Calculated properties

Within MACE-MPA-0 (machine-learned potential), Cu₃Ti₄ (I4/mmm, tetragonal) is found to have an elastic stiffness coefficient c44 of 87.75 GPa, a Poisson's ratio (Hill) of 0.329, a polycrystalline longitudinal sound velocity of 5.783 km s⁻¹, a S-wave velocity of the polycrystalline material of 2.920 km s⁻¹ and a ΘD (elastic) of 396.5 K.

InY₃S₆ (Cmc2₁, orthorhombic) ([100] axis strained uniaxially by -0.75%) was studied in hybrid DFT (HSE06), where its calculated minimum direct band gap equals 3.170 eV, its total energy per atom referenced to zero strain equals 0.536 meV/atom and its uniaxial tensile stress (negative in compression) equals -0.899 GPa.